CO2* → CO* + O* on Rh(111) precovered with 9.9 O/nm², 1.01 nm² of surface per periodic cell by harmonic transition-state theory on rev-vdW-DF2 (remark: this method missed its lab check on clean surfaces' barriers; the layer rearranges into a higher form than its reference, and a lower one may exist; the search may have missed a lower arrangement of the layer) → 300 °C reverse rate constant per site at unit coverages, log10(k/s⁻¹) 3.0